DFT results

We ran PBEsol on MgCdPbHgSe4 (space group I-4) and found that its volume is 30.2 Å³/atom.
We ran r²SCAN on As5Ba3Hf3P (space group No. 8) and found that its volume is 26.3 Å³/atom.
We ran r²SCAN on Sc3NiGa3Ge2 (scandium nickel gallium germanide) (space group No. 189) and found that its volume is 16.8 Å³/atom.
When CdMgSSe (space group No. 156) is calculated with r2SCAN+rVV10, the volume is 25.5 Å³/atom.
We ran PET-MAD-S 1.6+D3(BJ) (machine-learned potential) on KTlSe3 (potassium thallium selenide) (space group No. 36) and found that its volume is 29.1 Å³/atom.
We ran PET-OMat-S (machine-learned potential) on Sr2Ni4Mg3Zn3 (space group Cmmm) and found that its volume is 18.6 Å³/atom.
When Ba3CaO4 (barium calcium oxide) (space group No. 221) is calculated with rSCAN, the volume is 19.7 Å³/atom.
When H6Li2O3S (space group No. 38) is calculated with HSE06+D3, the volume is 8.9 Å³/atom.
We ran PET-MAD-S 1.6 (machine-learned potential) on ZrNb2MoN4 (zirconium niobium molybdenum nitride) (space group No. 156) and found that its volume is 10.8 Å³/atom.
When Zr2Ni2Au intermetallic (space group No. 127) is calculated with r²SCAN, the volume is 16.2 Å³/atom.
We ran r²SCAN on Pt3Ag2 intermetallic (space group No. 139) and found that its volume is 16.0 Å³/atom.
When AuK5O2Te (space group No. 123) is calculated with PBEsol, the volume is 29.1 Å³/atom.
When BaBrClH (space group No. 6) is calculated with r²SCAN, the volume is 27.1 Å³/atom.
When Sr3Hg2Ge2 (space group Immm) is calculated with PET-MAD-S 1.6 (machine-learned potential), the volume is 29.5 Å³/atom.
We ran PBEsol on Fe4Si7Ge (space group Imm2) and found that its volume is 14.6 Å³/atom.
When GeSi2Sn3 (space group No. 119) is calculated with GFN1-xTB (tight binding), the volume is 27.7 Å³/atom.
We ran PBEsol on Hf3Ni2Si4 (hafnium nickel silicide) (space group No. 12) and found that its volume is 14.7 Å³/atom.
We ran MS-PBEl on CaSb (calcium antimonide) (space group No. 194) and found that its volume is 33.7 Å³/atom.
We ran PET-OMat-S+D3(BJ) (machine-learned potential) on WMoS3Te (space group Pm) and found that its volume is 19.4 Å³/atom.
We ran r²SCAN on HNiOCl (space group P63mc) and found that its volume is 12.3 Å³/atom.
We ran SevenNet-0 (machine-learned potential) on Ba2Hf3O8 (barium hafnium oxide) (space group No. 12) and found that its volume is 16.7 Å³/atom.
When Al3AsB2P4 (space group No. 8) is calculated with HSE06, the volume is 16.9 Å³/atom.
We ran MACE-MPA-0 (machine-learned potential) on GaTaO4 (space group C2/m) and found that its volume is 12.9 Å³/atom.
We ran r²SCAN on InGaAl2S6 (space group R3) and found that its volume is 18.6 Å³/atom.